PBEsol gives the point defect v_Te^{0} (next to 3 Sb and 3 Sn) in a sheet of SnBiSbTe4 (28-site supercell, all Δμ = 0 relative to the elemental phases) (remark: doubtful: it includes the strain energy of another functional's geometry) an energy of formation of 2.04 eV.

PET-OMAD-S (machine-learned potential) predicts that TiPdPt2Si3Ge (Pm) (remark: doubtful: the cell and its end members may not have kept one structure) has an E_mix (ref. TiPt3Si3Ge and TiPd3Si3Ge, both Pm) of -3.618 meV/atom.

PBE gives the ZnHgSTe(11-20) surface (P3m1) (4.3-Å-thick slab) a conduction band minimum below the vacuum level of 3.75 eV.

PBE gives the point defect Ti_i^{0} in τ-Ti3Co20B6 (calculated in a cell of 29 atoms) a density of states within about 0.4 eV of the Fermi energy of 0.962 states/eV per atom, a spin polarisation in the vicinity of the Fermi level of -40.40 %, a total spin moment ms of the cell of 13.43 Bohr magnetons and a maximum local spin moment of 1.045 Bohr magnetons.

PBEsol predicts that the point defect Li_i^{0} in titanium dioxide-II (24-site supercell, μ_O at the O-rich limit) has an energy of formation of -0.98 eV.

PET-OMat-S (machine-learned potential) predicts that TaW2N3 (P-6m2) has an atomic volume of 10.6 Å³ per atom.

PBE predicts that ordered Ga0.5Al0.5N (P3m1) (remark: doubtful: it includes the strain energy of another functional's geometry) has a formation energy per atom of -0.84 eV/atom.

MACE-MPA-0 (machine-learned potential) predicts that Tl4Ga4SeSTe6 (Amm2) has a highest Γ-point phonon frequency of the simulation cell of 294.1 1/cm and an E_mix (ref. Tl2Ga2SeTe3 and Tl2Ga2STe3, both Cmcm) of 0.140 meV/atom.

PBEsol predicts that the point defect In_Mo in MoSiC2 (P-4m2) (substituted fraction x = 1/8) has a unit-cell parameter a of 3.127 angstrom, a c-axis lattice parameter of 4.812 angstrom, an average distance from the dopant site to its 4 nearest neighbors of 2.216 angstrom and an atomic volume change ΔΩ/Ω0 of 1.234 %.

SevenNet-l3i5 (machine-learned potential) predicts that the point defect v_N^{0} (next to 1 Ga and 3 In) in In4Ga3AlN8 (P-4) (32-site supercell, all Δμ = 0 relative to the elemental phases) has an energy of formation of 2.10 eV.

HSE06 gives an atomically thin sheet of SbVC2 (R3m) (1 monolayer) (remark: doubtful: the step to a band edge, which was taken from another method's bands, may not hold here) a calculated minimum direct energy gap of 1.978 eV.

PBEsol predicts that the point defect v_Y^{0} in C15 YIr2 (calculated in a cell of 24 atoms) (remark: doubtful: the average over energy may be far from the value at the Fermi level itself, and can even change the other way) has a density of states within about 0.4 eV of the Fermi energy of 0.765 states/eV per atom.

PBEsol gives the point defect Ge_Si in fluorite-type cobalt disilicide (substituted fraction x = 1/16) a unit-cell parameter a of 5.329 angstrom, an average distance from the dopant site to its 4 nearest neighbors of 2.335 angstrom and an atomic volume change ΔΩ/Ω0 of 0.887 %.

r²SCAN+D3(BJ) predicts that BiSbSe2S (R3m) has an electron band mass of 0.24 m_e.

HSE06@PBE predicts that the t-hafnium oxide(100) surface (14.4-Å-thick slab) has a calculated band gap of 5.56 eV. As measured, bulk HfO2 (amorphous) has a band gap of 5.7 eV (electron energy loss spectroscopy).

r²SCAN+rVV10 predicts that a neutral Si vacancy (site 3 of 5) in SnSi5C6 (P3m1) (48-atom cell, from the pure elements) (remark: doubtful: it includes the strain energy of another functional's geometry) has an energy of formation of 7.20 eV.

PBEsol gives ordered Ba0.5Sr0.5Bi3 (P4/mmm) a unit-cell parameter a of 5.006 angstrom, a c-axis lattice parameter of 10.18 angstrom, a density of 9.625 g cm⁻³, a ⟨dNN⟩ of 3.534 angstrom and an average distance between Bi and its 12 nearest neighbours of 3.560 angstrom.

PET-OMat-S (machine-learned potential) gives In2Ga3AlN6 (P3m1) an elastic constant C44 of 71.34 GPa.

SevenNet-0+D3(BJ) (machine-learned potential) predicts that the point defect Zn_Al in In2GaAlP4 (P3m1) (substituted fraction x = 1/4) has a substitution energy of 0.84 eV.

PBEsol gives the point defect Pd_Li in LiAg3I4 (P-43m) (substituted fraction x = 1/4) (remark: doubtful) a total spin moment ms of the cell of 0.997 Bohr magnetons.

PBEsol predicts that an atomically thin sheet of Sb2SeTe2 has a unit-cell parameter a of 4.159 angstrom and an out-of-plane distance between the outermost atoms of 7.032 angstrom.

PBEsol predicts that the Fe3Co(010) surface (Cmmm) (5.9-Å-thick slab) has a density of states within about 0.2 eV of the Fermi energy of 0.929 states/eV per atom, a spin polarisation in the vicinity of the Fermi level of -48.46 % and a maximum local spin moment of 2.673 Bohr magnetons.

PBEsol gives the γ′-Cu3Al(100) surface (8.3-Å-thick slab) a density of states within about 0.2 eV of the Fermi energy of 0.390 states/eV per atom.

AM05 gives the point defect v_Zn^{0} (site 1 of 2) in ordered Mg0.2Zn0.8O (R-3m) (40-site supercell, all Δμ = 0 relative to the elemental phases) (remark: doubtful: it includes the strain energy of another functional's geometry) an energy of formation of 5.21 eV.

PBEsol predicts that a neutral Ga-on-Al antisite (site 2 of 2) in GaAl2Sb3 (P3m1) (24-atom cell, from the pure elements) has an energy of formation of 0.00 eV.

PBE gives a (110) film of InLiO (about 9 Å thick (on the ordered crystal's own axes), with Ag for the outermost In) a work function Φ of 4.28 eV.

r2SCAN predicts that the PtNiCuAl3(110) surface (P4mm) (8.4-Å-thick slab) has a ⟨dNN⟩ of 2.502 angstrom, a film thickness (nucleus to nucleus) of 6.562 angstrom and a separation of the closest pair of atoms of 2.382 angstrom.

PBEsol gives BaSeS (Cc) a bulk modulus of 38 GPa.

PBE predicts that the (11-20) surface of MoPH (P-6m2) (7.6 Å film) has a work function Φ of 4.84 eV.

PBE+D3(BJ) gives the point defect Si_Ga (site 3 of 4) in Ga4TeSe2S (P3m1) (substituted fraction x = 1/16) (remark: doubtful) a total spin moment ms of the cell of 0.194 Bohr magnetons and a maximum local spin moment of 0.016 Bohr magnetons.

LDA predicts that an atomically thin sheet of 3R-tantalum disulfide (layer count 4) has a cleavage energy of 0.25 J m⁻².

PBEsol predicts that HfMgB4 (Immm) has a density of states within about 0.4 eV of the Fermi energy of 0.209 states/eV per atom.